| Compound | Space group | System | Functional | Result |
|---|---|---|---|---|
| Sr6Bi3IBr2 | C2/m | under biaxial strain of +1.5% in the (001) plane | DFT (PBEsol) | energy relative to the unstrained cell 2.213 meV/atom; mean in-plane stress, positive in tension 0.623 GPa |
| ordered Cd0.5Hg0.5S | P3m1 | 2:2 superlattice | r²SCANh | calculated band gap 1.08 eV |
| Be3Zn3S5Se | P3m1 | +2% biaxial strain in the (0001) plane | DFT (r2SCAN) | static dielectric constant 8.5 |
| Al2CO (aluminium monoxycarbide) | P-4m2 | under biaxial strain of -2% in the (001) plane | DFT (PBEsol) | lowest optical phonon at the zone centre (negative if imaginary) 290.3 cm⁻¹; mean lattice thermal conductivity at 300 K 58.36 W/(m K); lattice thermal conductivity across the c axis at 300 K 64.66 W/(m K); lattice thermal conductivity along the c axis at 300 K 45.77 W/(m K); mean lattice thermal conductivity at 300 K with a single isotope of each element 58.49 W/(m K) |